Calculated properties

Formula & Symmetry & Theory & Result \\
\hline
GaNaTe2 & I4/mcm, No. 140 & r2SCAN+rVV10 & principal component of the electric field gradient at the sodium site 0.28 ×10²¹ V/m²; quadrupole asymmetry parameter for sodium 0.01; magnitude of the Na quadrupole coupling constant 0.703 MHz; highest-frequency Na NQR line 0.352 MHz; principal component of the electric field gradient at the gallium site -0.85 ×10²¹ V/m²; quadrupole asymmetry parameter for gallium 0.00 \\
Nb6Ir7Al16 & Fm-3m & r2SCAN & interband ε$_{2}$ at 3 eV 15; interband ε$_{2}$ at 5 eV 8.7 \\
LaSbO & I4/mmm & HSE06 & calculated band gap including spin-orbit coupling 0.00 eV \\
intermetallic MoNiIr & No. 11 & r2SCAN & volume 13.4 Å3/atom \\
Mn$_{4}$B$_{2}$S$_{6}$O$_{25}$ & No. 147 & HSE06 & highest Mn on-site moment magnitude within atom-centered spheres 4.26 Bohr magnetons \\
intermetallic Ti$_{6}$VAl$_{5}$ & No. 10 & r2SCAN & distance between nearest titanium atoms 2.76 angstrom; minimum Ti–V interatomic distance 2.78 angstrom; distance between nearest aluminum atoms 2.79 angstrom; minimum Ti–Al interatomic distance 2.80 angstrom \\
C$_{12}$H$_{24}$Ca$_{2}$N$_{6}$NiO$_{24}$ & No. 2 & r2SCAN+U+rVV10 & N$_{v}$ at 300 K 5.7e+20 cm^-3; splitting between the top valence band and the next same-spin band 0.22 eV; E$_{VBM}$ − E$_{VBM}$(opposite spin) 0.74 eV \\
GaPSeS$_{3}$ & No. 1 & r2SCAN & bulk modulus divided by modulus of rigidity 1.43; longitudinal sound velocity 3.91 km s⁻¹; shear wave velocity 2.35 km s⁻¹; v$_{m}$ 2.60 km s⁻¹; θ$_{D}$ 269 K; amorphous limit of the lattice thermal conductivity 0.58 W/(m·K) \\
NiRuTe$_{4}$ (nickel ruthenium telluride) & No. 14 & r2SCAN & N_3d(E$_{F}$) of Ni in states/(eV·Ni atom) 0.070; N_4d(E$_{F}$) of Ru in states/(eV·Ru atom) 0.15; N_5s(E$_{F}$) of Te in states/(eV·Te atom) 0.003; N_5p(E$_{F}$) of Te in states/(eV·Te atom) 0.069 \\
LaPt2ZnGa2 & P-3m1 & r2SCAN & bandwidth of hyperbolic dispersion 0.07 eV; mean imaginary part of the interband dielectric function from 800 to 2500 nm 26 \\
intermetallic Ba$_{6}$Pt$_{2}$Zn & No. 162 & r2SCAN & J$_{s}$ 0.002 T; degree of spin polarisation at the Fermi energy -3 % \\
Sc3Zn3Al & Imm2 & r2SCAN & J$_{s}$ 0.086 T; degree of spin polarisation at the Fermi energy 18 % \\
Rb$_{4}$InBr$_{5}$ (rubidium indium bromide) & No. 79 & r2SCAN+rVV10 & calculated band gap E$_{g}$ 3.44 eV \\
La$_{8}$SbP$_{3}$Te$_{4}$ & No. 166 & r2SCAN+rVV10 & product of resistivity and electron mean free path along the least favourable axis 45.8 ×10⁻¹⁶ Ω m² \\
Cs$_{4}$CuSb$_{2}$Cl$_{12}$ & No. 12 & r2SCAN+rVV10 & electron band mass 1.40 m_e \\
SrCaPdSi$_{3}$ (strontium calcium palladium silicide) & No. 69 & r2SCAN & incompressibility 72 GPa \\